{"compound": "orthorhombic CoCuAl₂", "space_group": "Cmme", "method": "r²SCAN", "cell volume per atom [A^3/atom]": 12.1}
{"compound": "K3AgZn2Se4", "space_group": "Cm", "method": "LDA", "cell volume per atom [A^3/atom]": 25.4}
{"compound": "hexagonal NbRuAl", "space_group": "P6̄m2", "method": "HSE", "cell volume per atom [A^3/atom]": 15.4}
{"compound": "tetragonal BiSbOS₂", "space_group": "P4/nmm", "system": "+3% equibiaxial strain in (001)", "method": "r2SCAN+D3(BJ)", "cell volume per atom [A^3/atom]": 21.5}